Q: What does DFT (PBEsol) give for Sr2AlNbO6 in Fm-3m (+1.5% biaxial strain in the (111) plane) (remark: doubtful: the result may have an error that comes from the set-up or the analysis)?
A: The electron effective mass m* is 0.87 m_e.

Q: What does DFT (PBEsol) give for Cd4Mg4Se7Te in Pmm2, no. 25?
A: The electron effective mass m* is 0.13 m_e.

Task: estimate the LAK result for CsInMo2O8 in P-3m1, no. 164 (under uniaxial strain of +2.4% in the [11-20] direction).
Answer: electron effective mass m* 2.52 m_e

Q: What does DFT-LDA give for C6H8I4Hg2N2 in P-1?
A: The electron effective mass m* is 1.03 m_e.

Task: estimate the r2SCAN meta-GGA result for CdGa4Sb4Se in R3m, no. 160.
Answer: electron effective mass m* 0.03 m_e

Task: estimate the mBEEF result for YAgO2 in R-3m, no. 166.
Answer: electron effective mass m* 0.64 m_e

Task: estimate the r2SCAN meta-GGA result for CdBe4S3Te2 in Imm2, no. 44.
Answer: electron effective mass m* 0.62 m_e

Task: estimate the PBEsol+SOC result for NaNbO3 in Pm-3m.
Answer: electron effective mass m* 0.39 m_e

Q: What does rev-vdW-DF2 give for Ge4Se3Te in Pm (-0.8% uniaxial strain along [010])?
A: The electron effective mass m* is 0.23 m_e.

Task: estimate the rVV10 result for C4H4I2HgN2 in C2/c, no. 15 (lattice fixed to that of C4H4Br2HgN2).
Answer: electron effective mass m* 1.01 m_e

Task: estimate the DFT (PBEsol) result for β-Si3N4 (under uniaxial strain of -1.6% in the [0001] direction) (remark: doubtful).
Answer: electron effective mass m* 0.69 m_e
As measured, Si3N4 (amorphous) has an electron mass of 0.5 m_e (film, approximate value).

Task: estimate the DFT (PBEsol) result for Cd5Zn2S6Se in R3m, no. 160 (under uniaxial strain of -2% in the [0001] direction).
Answer: electron effective mass m* 0.12 m_e

Q: What does HSE06 hybrid DFT give for SiGeS4 in I-4, no. 82 (ε_biax = -2% in the (100) plane)?
A: The electron effective mass m* is 0.95 m_e.

Q: What does PBEsol+U give for Li3AuI4 in Amm2?
A: The electron effective mass m* is 0.23 m_e.

Q: What does DFT-LDA give for MgGeF6 in P-31c, no. 163?
A: The electron effective mass m* is 0.61 m_e.

Task: estimate the DFT (PBEsol) result for Ba2BiTaO6 in Pmm2, no. 25 (under uniaxial strain of -1% in the [010] direction) (remark: doubtful).
Answer: electron effective mass m* 1.13 m_e

Task: estimate the AM05 result for PbMgSSe in R-3m, no. 166.
Answer: electron effective mass m* 0.32 m_e

Q: What does r2SCAN meta-GGA give for MgHgZn3Te5 in Imm2, no. 44?
A: The electron effective mass m* is 0.11 m_e.

Task: estimate the DFT (PBEsol) result for Al5B2P2As5 in R3m, no. 160 (ε_biax = +1% in the (0001) plane) (remark: doubtful: the gap is so narrow that the bands may be inverted).
Answer: electron effective mass m* 0.26 m_e

Q: What does vdW-DF-C09 give for BaSrLaTaO6 in Cm, no. 8?
A: The electron effective mass m* is 0.83 m_e.

Task: estimate the DFT-LDA result for BeAg2SnS4 in I-42m, no. 121 (remark: doubtful: the gap is so narrow that the bands may be inverted).
Answer: electron effective mass m* 0.09 m_e

Q: What does GFN1-xTB (tight binding) give for BN in P-6m2 (+3% uniaxial strain along [1-100], other dimensions held) (remark: doubtful)?
A: The electron effective mass m* is 1.39 m_e.

Q: What does AK13 give for C14H24Si2 in C2/m (at 0.5 GPa) (remark: doubtful)?
A: The electron effective mass m* is 4.94 m_e.

Q: What does GFN1-xTB (tight binding) give for Mo3SSe5 in Cm, no. 8 ((001) plane strained biaxially by +1.5%, remaining dimensions unchanged) (remark: doubtful)?
A: The electron effective mass m* is 0.82 m_e.

Q: What does HSE06+D3(BJ) give for C5H4N2O2 in P21/m?
A: The electron effective mass m* is 2.69 m_e.

Task: estimate the GLLB-SC result for chalcopyrite-type CuPN2 ((100) plane strained biaxially by +1.6%, remaining dimensions unchanged).
Answer: electron effective mass m* 0.41 m_e

Task: estimate the r2SCAN+rVV10 result for Hf2SnS3Se3 in P3m1, no. 156.
Answer: electron effective mass m* 0.48 m_e

Task: estimate the r2SCAN+SOC result for C4H7BrINTe2 in Cc (-1% uniaxial strain along [001]) (remark: doubtful).
Answer: electron effective mass m* 3.51 m_e

Q: What does r2SCAN meta-GGA give for MgZn5Se6 in R32, no. 155?
A: The electron effective mass m* is 0.16 m_e.

Task: estimate the r2SCAN+rVV10 result for Pb3O4 in Pbam, no. 55 ((001) plane strained biaxially by +1%, remaining dimensions unchanged).
Answer: electron effective mass m* 0.54 m_e

Task: estimate the r2SCAN+D3(BJ) result for C8H14O4 in P1, no. 1 (ε_biax = -0.5% in the (010) plane) (remark: doubtful).
Answer: electron effective mass m* 6.71 m_e

Task: estimate the DFT-LDA result for Na2SeS in P63mc (-0.8% biaxial strain in the (10-10) plane).
Answer: electron effective mass m* 0.33 m_e